We ran harmonic transition-state theory on r2SCAN+rVV10//rev-vdW-DF2 on the reaction H2* → 2 H* on Ru/Si-terminated CsCl-type RuSi(110) precovered with 8.2 Cl per nm² (0.97 nm² cell) (remark: the same calculation in rev-vdW-DF2 missed its lab check on clean surfaces' barriers; the layer has a lower arrangement that the search missed; the surface itself rearranges; the search may have missed a lower arrangement of the layer) and found that its log10 γ (reaction probability per gas-phase collision with the surface, no blocking by the layer, 300 °C) is -6.6.
We ran harmonic transition-state theory on RPBE//rev-vdW-DF2 on the dissociation of adsorbed HCOOH into adsorbed HCOO and H on PF3-precovered Ru(0001) (2.9 PF3 per nm²) (1.02 nm² cell) (remark: any barrier to entering the layer is left out) and found that its log10 γ (reaction probability per gas-phase collision with the surface, no blocking by the layer, 300 °C) is -4.6.
We ran harmonic transition-state theory on rev-vdW-DF2 on the reaction IrCl3* → IrCl2* + Cl* on Si-terminated IrSi(011) (axes b < a < c) precovered with 7.6 Si per nm² (1.57 nm² cell) (remark: this method missed its lab check on clean surfaces' barriers; no saddle, as the path falls straight to the products; may be too fast, as any rise to the separated fragments isn't counted) and found that its log10 of the reaction probability per incident gas molecule at 300 °C is 0.0.
We ran harmonic transition-state theory on r2SCAN+rVV10//rev-vdW-DF2 on the reaction Co(tmeda)Cl2* → CoCl2* + tmeda* on Co/Si-terminated CoSi(100) precovered with 14.1 Si per nm² (1.56 nm² cell, tmeda: tetramethylethylenediamine) (remark: the same calculation in rev-vdW-DF2 missed its lab check on clean surfaces' barriers; the surface itself rearranges; a lower path, on which other bonds change too, may exist; only an estimate, as no saddle converged; the slab's lower magnetic state isn't used; may be too fast, as any rise to the separated fragments isn't counted; further bonds break past the saddle) and found that its log10 of the reaction probability per incident gas molecule at 300 °C is -3.7.
When the reaction Mo(CH2CHCH2)Cp(CO)2* → Mo(cyclo[CCHCHCHCH])(CH2CHCH2)(CO)2* + H* on Mo(321) precovered with 10.8 H per nm² (1.67 nm² cell) is calculated with harmonic transition-state theory on r2SCAN+rVV10//rev-vdW-DF2 (remark: the same calculation in rev-vdW-DF2 missed its lab check on clean surfaces' barriers; the barrier may be too high, as the path starts above the reactants' lowest state; the barrier may be too low, as DFT didn't follow the whole path; may be too fast, as any rise to the separated fragments isn't counted), the log10 γ (reaction probability per gas-phase collision with the surface, no blocking by the layer, 300 °C) is 0.0.
We ran harmonic transition-state theory on rev-vdW-DF2 on Mo(C6H6)2* splitting into Mo(C6H6)* and C6H6* on the (112) facet of tetragonal MoSi2, Si-terminated, with 19.4 Mo per nm² preadsorbed (1.65 nm² cell) (remark: this method missed its lab check on clean surfaces' barriers; the barrier may be far too high, as the path may not begin at the reactant's lowest pose; the surface itself rearranges; only an estimate, as no saddle converged; may be too fast, as any rise to the separated fragments isn't counted) and found that its log10 of the reaction probability per incident gas molecule at 300 °C is 0.0.
When the reaction Rh(CH2CHCHCH2)(Cp)* → Rh(CH2CHCHCH)(Cp)* + H* on Rh(100) is calculated with harmonic transition-state theory on RPBE//rev-vdW-DF2 (remark: it probably has a faster way to split), the log10 of the reaction probability per incident gas molecule at 300 °C is 0.0.
When TiBr4(ads) → TiBr3(ads) + Br(ads) on TiSi2(111) (C54 phase, Si termination, I precoverage 5.9 nm⁻²) (1.36 nm² cell) is calculated with harmonic transition-state theory on optB88-vdW//rev-vdW-DF2 (remark: the same calculation in rev-vdW-DF2 missed its lab check on clean surfaces' barriers; the layer has a lower arrangement that the search missed; the layer rearranges into a higher form than its reference, and a lower one may exist; any barrier to entering the layer is left out; only an estimate, as no saddle converged; may be too fast, as any rise to the separated fragments isn't counted), the log10 γ (reaction probability per gas-phase collision with the surface, no blocking by the layer, 300 °C) is -1.6.
When adsorbed CH3CH(CH3)OH → adsorbed CH3C(CH3)OH + adsorbed H on Ir(111) bearing 2.5 Me-amd ligands per nm² (1.61 nm² cell, Me-amd: N,N'-dimethylacetamidinate) is calculated with harmonic transition-state theory on RPBE//rev-vdW-DF2 (remark: any barrier to entering the layer is left out; may be too fast, as any rise to the separated fragments isn't counted), the log10 γ (reaction probability per gas-phase collision with the surface, no blocking by the layer, 300 °C) is -20.5.
We ran harmonic transition-state theory on rev-vdW-DF2 on the reaction Si2H6* → SiH3SiH2* + H* on Si-terminated NiSi2(111) precovered with 7.8 CO per nm² (1.15 nm² cell) (remark: this method missed its lab check on clean surfaces' barriers; the layer has a lower arrangement that the search missed; the surface itself rearranges; counts from the reactant's rearranged layer; the top may be too high, as its layer is in a higher form than the reactant's; the layer is metastable; any barrier to entering the layer is left out; only an estimate, as no saddle converged) and found that its log10 γ (reaction probability per gas-phase collision with the surface, no blocking by the layer, 300 °C) is -4.5.
We ran harmonic transition-state theory on optB88-vdW//rev-vdW-DF2 on the reaction Co(Me-amd)2* → Co(Me-amd)* + Me-amd* on Si-terminated CoSi2(111) precovered with 8.1 Cl per nm² (1.49 nm² cell, Me-amd: N,N'-dimethylacetamidinate) (remark: the same calculation in rev-vdW-DF2 missed its lab check on clean surfaces' barriers; the surface itself rearranges; the layer rearranges into a higher form than its reference, and a lower one may exist; only an estimate, as no saddle converged; may be too fast, as any rise to the separated fragments isn't counted) and found that its log10 γ (reaction probability per gas-phase collision with the surface, no blocking by the layer, 300 °C) is -18.7.
We ran harmonic transition-state theory on rev-vdW-DF2 on H loss from SiHCl3* to give SiCl3* and H* on the Si-terminated (110) facet of Mo3Si already carrying 16.3 O adatoms per nm² (1.35 nm² cell) (remark: this method missed its lab check on clean surfaces' barriers; the surface itself rearranges; counts from the reactant's rearranged layer; the top may be too high, as its layer is in a higher form than the reactant's; the search may have missed a lower arrangement of the layer; may include a further rebuilding of the surface; only an estimate, as no saddle converged; may be too fast, as any rise to the separated fragments isn't counted) and found that its log10 γ (reaction probability per gas-phase collision with the surface, no blocking by the layer, 300 °C) is -10.9.
We ran harmonic transition-state theory on r2SCAN+rVV10//rev-vdW-DF2 on the reaction SiH3CH3* → SiH2CH3* + H* on Si-terminated NbSi2(10-12) precovered with 7.8 CH3O per nm² (1.53 nm² cell) (remark: the same calculation in rev-vdW-DF2 missed its lab check on clean surfaces' barriers; the surface itself rearranges; the layer rearranges into a higher form than its reference, and a lower one may exist; the barrier may be far too high, as the top wasn't joined to the reactant; no saddle, as the path falls straight to the products) and found that its log10 γ (reaction probability per gas-phase collision with the surface, no blocking by the layer, 300 °C) is -13.0.
We ran harmonic transition-state theory on optB88-vdW//rev-vdW-DF2 on the reaction SiH4* → SiH3* + H* on Si-terminated MnP-type RhSi(011) (axes b < a < c) precovered with 4.4 PF3 per nm² (1.58 nm² cell) (remark: the same calculation in rev-vdW-DF2 missed its lab check on clean surfaces' barriers; any barrier to entering the layer is left out; no saddle was found on the path) and found that its log10 γ (reaction probability per gas-phase collision with the surface, no blocking by the layer, 300 °C) is -0.6.
We ran harmonic transition-state theory on RPBE//rev-vdW-DF2 on the reaction Cu(hfac)(cod)* → Cu(cyclo[CH2CH2CHCHCH2CHCHCH])(hfac)* + H* on Al-terminated θ-CuAl2(001) precovered with 21.9 Cu per nm² (1.83 nm² cell, cod: 1,5-cyclooctadiene, hfac: hexafluoroacetylacetonate) (remark: the barrier may be far too high, as the path may not begin at the reactant's lowest pose; counts from the reactant's rearranged layer; the top may be too high, as its layer is in a higher form than the reactant's; the layer is metastable; may be too fast, as any rise to the separated fragments isn't counted) and found that its log10 of the reaction probability per incident gas molecule at 300 °C is -14.8.
When the reaction SiH2Cl2* → SiH2Cl* + Cl* on Ni/Si-terminated NiSi(111) precovered with 1.9 Me-amd per nm² (1.54 nm² cell, Me-amd: N,N'-dimethylacetamidinate) is calculated with harmonic transition-state theory on RPBE//rev-vdW-DF2 (remark: the search may have missed a lower arrangement of the layer; getting through the layer probably has a higher barrier; an earlier saddle may be higher), the log10 γ (reaction probability per gas-phase collision with the surface, no blocking by the layer, 300 °C) is -9.5.
We ran harmonic transition-state theory on r2SCAN+rVV10//rev-vdW-DF2 on dissociation of adsorbed HCl into adsorbed Cl and H on Al-terminated Al3Ta(110) precovered with 8.6 Cl per nm² (1.4 nm² cell) (remark: the same calculation in rev-vdW-DF2 missed its lab check on clean surfaces' barriers; the layer has a lower arrangement that the search missed; the surface itself rearranges; may include a further rebuilding of the surface) and found that its log10 γ (reaction probability per gas-phase collision with the surface, no blocking by the layer, 300 °C) is -6.2.
We ran harmonic transition-state theory on r2SCAN+rVV10//rev-vdW-DF2 on cleavage of AlH(CH3)2* into Al(CH3)2* and H* on NiAl(110) with Al/Ni termination and 2.4 preadsorbed Cp per nm² (1.64 nm² cell) (remark: the same calculation in rev-vdW-DF2 missed its lab check on clean surfaces' barriers; the layer rearranges into a higher form than its reference, and a lower one may exist; the search may have missed a lower arrangement of the layer; any barrier to entering the layer is left out) and found that its log10 γ (reaction probability per gas-phase collision with the surface, no blocking by the layer, 300 °C) is 0.0.
When the reaction AlH3(N(CH3)3)* → AlH3* + N(CH3)3* on Al-terminated Al3Ti(110) precovered with 6.4 I per nm² (1.4 nm² cell) is calculated with harmonic transition-state theory on optB88-vdW//rev-vdW-DF2 (remark: the same calculation in rev-vdW-DF2 missed its lab check on clean surfaces' barriers; the layer has a lower arrangement that the search missed; any barrier to entering the layer is left out; only an estimate, as no saddle converged; may be too fast, as any rise to the separated fragments isn't counted), the log10 γ (reaction probability per gas-phase collision with the surface, no blocking by the layer, 300 °C) is -1.7.
When the reaction SiH2Cl2* → SiHCl2* + H* on Si-terminated TaSi2(10-12) precovered with 3.9 N(CH3)2 per nm² (1.53 nm² cell) is calculated with harmonic transition-state theory on rev-vdW-DF2 (remark: this method missed its lab check on clean surfaces' barriers; the layer rearranges into a higher form than its reference, and a lower one may exist; getting through the layer probably has a higher barrier), the log10 γ (reaction probability per gas-phase collision with the surface, no blocking by the layer, 300 °C) is -3.0.
We ran harmonic transition-state theory on RPBE//rev-vdW-DF2 on cleavage of AlI3* into AlI2* and I* on Al3Sc(111) with Al/Sc termination and 3.0 preadsorbed Cp per nm² (2.03 nm² cell) (remark: may include a further rebuilding of the surface; any barrier to entering the layer is left out; may be too fast, as any rise to the separated fragments isn't counted) and found that its log10 γ (reaction probability per gas-phase collision with the surface, no blocking by the layer, 300 °C) is -8.3.
When the reaction Ti(N(CH3)2)2Cl2* → Ti(CH3NCH2)(N(CH3)2)Cl2* + H* on Al-terminated γ-TiAl(110) precovered with 17.5 Al per nm² (1.37 nm² cell) is calculated with harmonic transition-state theory on r2SCAN+rVV10//rev-vdW-DF2 (remark: the same calculation in rev-vdW-DF2 missed its lab check on clean surfaces' barriers; the barrier may be too high, as the path starts above the reactants' lowest state; the barrier may be too low, as DFT didn't follow the whole path; the slab's lower magnetic state isn't used; may be too fast, as any rise to the separated fragments isn't counted), the log10 of the reaction probability per incident gas molecule at 300 °C is 0.0.
When the reaction AlCl3* → AlCl2* + Cl* on Al/Ir-terminated IrAl(110) precovered with 9.8 F per nm² (1.02 nm² cell) is calculated with harmonic transition-state theory on rev-vdW-DF2 (remark: this method missed its lab check on clean surfaces' barriers; the layer has a lower arrangement that the search missed; the surface itself rearranges; counts from the reactant's rearranged layer; the search may have missed a lower arrangement of the layer; may include a further rebuilding of the surface; any barrier to entering the layer is left out; may be too fast, as any rise to the separated fragments isn't counted), the log10 γ (reaction probability per gas-phase collision with the surface, no blocking by the layer, 300 °C) is 0.0.
When the reaction Si2Cl6* → SiCl2SiCl3* + Cl* on Ni-terminated δ-Ni2Si(100) (axes b < a < c) precovered with 1.9 CH2CHCH2 per nm² (1.05 nm² cell) is calculated with harmonic transition-state theory on rev-vdW-DF2 (remark: this method missed its lab check on clean surfaces' barriers; any barrier to entering the layer is left out; the saddle is mainly another motion than the bond's breaking; may be too fast, as any rise to the separated fragments isn't counted), the log10 γ (reaction probability per gas-phase collision with the surface, no blocking by the layer, 300 °C) is -0.1.